## monoclinic ordered Ti0.75Zr0.25Ru [C2/m]
r²SCAN results
theoretical density: 8.750 g/cm³
average nearest-neighbor distance: 2.653 Å
a-axis lattice constant: 8.829 Å
length of lattice vector b: 6.238 Å
c-axis lattice parameter: 9.849 Å
interaxial angle β in the conventional cell: 116.6 deg

## orthorhombic IrCoNi2Al4 [Fmmm]
r²SCAN results
theoretical density: 8.144 g/cm³
average nearest-neighbor distance: 2.476 Å
a-axis lattice constant: 5.760 Å
length of lattice vector b: 8.227 Å
c-axis lattice parameter: 16.40 Å

## Sc4HfCd5 [P4/mmm]
r²SCAN results
theoretical density: 7.071 g/cm³
average nearest-neighbor distance: 3.036 Å
a-axis lattice constant: 3.495 Å
c-axis lattice parameter: 17.70 Å
average Hf-site bond length (8 nearest neighbors): 3.028 Å

## rhombohedral CaInBr3 [R3m]
HSE results
theoretical density: 3.433 g/cm³
average nearest-neighbor distance: 2.919 Å
a-axis lattice constant: 8.038 Å
c-axis lattice parameter: 10.23 Å
average Br-site bond length (3 nearest neighbors): 2.974 Å